Ba2MgUO6 (Fm-3m) | HSE | calculated smallest valence-to-conduction band gap at the same k-point: 4.000 eV
Pu3Sn (P4mm) | r²SCAN | D(E) averaged from about 0.4 eV below to about 0.4 eV above EF: 1.742 states/eV per atom | maximum local spin moment: 5.434 μ_B
Ga5Sn3 (P4/mmm) | r²SCAN | ρ: 6.813 g/cc | mean nearest-neighbor separation: 2.979 Å | mean distance d_avg of the 12 nearest atoms from the Ga site: 3.109 Å
MnAu6Zn (C2/m) | GGA-PBEsol | mean atomic volume: 16.2 Å^3/atom
Al4N3P (Cm) | LAK (remark: doubtful: it includes the strain energy of another functional's geometry) | formation energy per atom: -1.08 eV/atom
Pd2MnGa (Fm-3m), at 20 gigapascals | GGA-PBEsol | unit cell dimension a: 5.911 Å | ρ: 10.86 g/cc | mean nearest-neighbor separation: 2.559 Å | shortest Mn–X distance (X in the first shell): 2.559 Å | longest Mn bond length in the first coordination shell: 2.559 Å | (V − V0)/V0: -8.915 %; vs measured: Pd2MnGa (L2_1, Fm-3m) at ambient pressure: a = 6.18 Å
Pb3Mg2Se5 (R-3m), +2% (11-20) biaxial strain | r²SCAN | mean atomic volume: 26.4 Å^3/atom
Hf3O5 (C2/c) | HSE (remark: doubtful: it includes the strain energy of another functional's geometry) | formation energy per atom: -3.23 eV/atom